Simulation summary

We ran r²SCAN on VPd2Ge (P63/mmc) and found that its modulus of rigidity is 45 GPa and its Young's modulus (Y) is 123 GPa.

We ran r2SCAN+U on ilmenite IrMnO3 and found that its volume is 11 Å³ per atom.

We ran r²SCAN on SrGe2Si2O7 (R-3) and found that its modulus of rigidity is 38 GPa and its Young's modulus (Y) is 97 GPa.

When BaYNiO4 (C2/m) is calculated with r2SCAN+U, the volume is 13 Å³ per atom.

We ran r²SCAN on FeMnZr (Cmcm) and found that its modulus of rigidity is 65 GPa and its Young's modulus (Y) is 162 GPa.

When MnSrSO6 (P312) is calculated with r2SCAN+U (remark: the magnetic order is undecided), the magnetic moment is 0.3 μ_B/atom.

We ran r2SCAN+U on Cu2Co2O3 (Amm2) and found that its modulus of rigidity is 26 GPa and its Young's modulus (Y) is 74 GPa.

When Mo9Ge (R-3m) (spin polarization neglected) is calculated with r²SCAN, the ΔEf is 0.0 eV atom⁻¹.

When CoFeTi2Si (Cm) is calculated with r²SCAN, the volumetric mass density is 6.01 g/cm^3, the formation energy ΔEcp relative to the most competing phases is 65 meV atom⁻¹, the cohesive energy (E_coh) is 5.20 eV atom⁻¹ and the N(EF) is 0.63 per eV per atom.

We ran r2SCAN+rVV10 on Ag2TeO2 (P-1) and found that its volumetric mass density is 7.57 g/cm^3, its formation energy ΔEcp relative to the most competing phases is 166 meV atom⁻¹, its cohesive energy (E_coh) is 3.41 eV atom⁻¹ and its N(EF) is 0.16 per eV per atom.

When SnYSrSb3 (Cmcm) is calculated with r²SCAN, the magnetic moment is 0.0 μ_B/atom.

When ordered Ta0.5Nb1.5VSe8S (Pm) (double counting: fixed, bands: pbesol, kelvin: 400) is calculated with PBEsol+DMFT at 400 K with a fixed double counting, the DMFT magnetic-ion character of the band-edge states (lesser of the two edge values, 0 if there is no gap or a broad band defines it) is 0.00 %.